Simulation summary

* AlMo3 (Pm-3n, No. 223), calcium diffusion by exchange with a vacancy, replacing molybdenum, with a molybdenum-site vacancy as its partner: RPBE on r2SCAN geometries (remark: not checked against measurements) solute–vacancy binding enthalpy at 0 K (positive when the pair is bound) 1.80 eV
* Al3Ni2 (P-3m1, No. 164), cadmium diffusion by exchange with a vacancy, from substitutional Cd on the Ni sublattice plus an Ni vacancy, the most stable pair having Cd on an Al site: optB86b-vdW on r2SCAN geometries (remark: not checked against measurements; the host rearranges differently round the pair and the lone vacancy) solute–vacancy binding enthalpy at 0 K (positive when the pair is bound) 0.31 eV
* cobalt disilicide (CoSi2) (Fm-3m, No. 225), yttrium diffusion by exchange with a vacancy, replacing cobalt, with a cobalt-site vacancy as its partner: PBEsol on r2SCAN geometries (remark: not checked against measurements; the host rearranges differently round the pair and the lone vacancy; in the lowest pair an atom of Si has filled the Co vacancy and left its own site empty) solute–vacancy binding enthalpy at 0 K (positive when the pair is bound) 1.58 eV
* tantalum disilicide (TaSi2) (P6222, No. 180), rhodium diffusion by exchange with a vacancy, replacing silicon, with a silicon-site vacancy as its partner: optB86b-vdW on r2SCAN geometries (remark: not checked against measurements) solute–vacancy binding enthalpy at 0 K (positive when the pair is bound) 0.23 eV
* Al3Ru2 (I4/mmm, No. 139), gallium diffusion by exchange with a vacancy, replacing ruthenium, with a ruthenium-site vacancy as its partner: RPBE on r2SCAN geometries (remark: not checked against measurements) solute–vacancy binding enthalpy at 0 K (positive when the pair is bound) 0.42 eV
* titanium monosilicide (TiSi) (Pnma, No. 62), nickel diffusion by exchange with a vacancy, Ti-site substitution plus Ti vacancy, b < c < a cell convention: r²SCAN (remark: not checked against measurements) solute–vacancy binding enthalpy at 0 K (positive when the pair is bound) 0.39 eV
* AlSc (Pm-3m, No. 221), lithium diffusion by exchange with a vacancy, replacing aluminum, with an aluminum-site vacancy as its partner: optB86b-vdW on r2SCAN geometries (remark: not checked against measurements) solute–vacancy binding enthalpy at 0 K (positive when the pair is bound) -0.08 eV
* tungsten hemicarbide (W2C) (P-31m, No. 162), iron diffusion by exchange with a vacancy, replacing tungsten, with a tungsten-site vacancy as its partner: optB86b-vdW on r2SCAN geometries (remark: not checked against measurements) solute–vacancy binding enthalpy at 0 K (positive when the pair is bound) 0.27 eV
* niobium diboride (NbB2) (P6/mmm, No. 191), titanium diffusion by exchange with a vacancy, replacing niobium, with a niobium-site vacancy as its partner: optB86b-vdW on r2SCAN geometries (remark: not checked against measurements) solute–vacancy binding enthalpy at 0 K (positive when the pair is bound) 0.00 eV
* zirconium boride (ZrB2) (P6/mmm, No. 191), rhenium diffusion by exchange with a vacancy, replacing zirconium, with a zirconium-site vacancy as its partner: PBEsol on r2SCAN geometries (remark: not checked against measurements; may not be converged with the cell's size) solute–vacancy binding enthalpy at 0 K (positive when the pair is bound) 0.84 eV
* MoN (Pnma), Nb migration by the vacancy mechanism, on Mo's site, paired with a vacancy of Mo, axes b < c < a: r²SCAN (remark: not checked against measurements; the perfect host can distort, which makes this less sure) solute–vacancy binding enthalpy at 0 K (positive when the pair is bound) 0.26 eV
* ruthenium monosilicide (RuSi) (Pm-3m, No. 221), beryllium diffusion by exchange with a vacancy, replacing silicon, with a silicon-site vacancy as its partner: RPBE on r2SCAN geometries (remark: not checked against measurements; may not be converged with the cell's size) solute–vacancy binding enthalpy at 0 K (positive when the pair is bound) -0.22 eV
* NiSi (Pnma), Cd migration by the vacancy mechanism, on Si's site, paired with a vacancy of Si, axes b < a < c: r²SCAN (remark: not checked against measurements) solute–vacancy binding enthalpy at 0 K (positive when the pair is bound) 0.05 eV
* hafnium(IV) carbide (HfC) (Fm-3m, No. 225), tin diffusion by exchange with a vacancy, replacing hafnium, with a hafnium-site vacancy as its partner: PBEsol on r2SCAN geometries (remark: not checked against measurements; a lower resting form isn't counted) solute–vacancy binding enthalpy at 0 K (positive when the pair is bound) 1.51 eV
* IrO2 (P42/mnm), Cr migration by the vacancy mechanism, on Ir's site, paired with a vacancy of Ir: RPBE on r2SCAN geometries (remark: not checked against measurements) solute–vacancy binding enthalpy at 0 K (positive when the pair is bound) 0.01 eV
* IrAl (Pm-3m), Bi migration by the vacancy mechanism, on Al's site, paired with a vacancy of Al: r²SCAN (remark: not checked against measurements; the ideal crystal is unstable in this method) solute–vacancy binding enthalpy at 0 K (positive when the pair is bound) 0.86 eV
* hafnium(III) nitride (HfN) (Fm-3m, No. 225), potassium diffusion by exchange with a vacancy, replacing hafnium, with a hafnium-site vacancy as its partner: optB86b-vdW on r2SCAN geometries (remark: not checked against measurements) solute–vacancy binding enthalpy at 0 K (positive when the pair is bound) 0.03 eV
* zirconium(IV) carbide (ZrC) (Fm-3m, No. 225), potassium diffusion by exchange with a vacancy, replacing zirconium, with a zirconium-site vacancy as its partner: optB86b-vdW on r2SCAN geometries (remark: not checked against measurements) solute–vacancy binding enthalpy at 0 K (positive when the pair is bound) 4.10 eV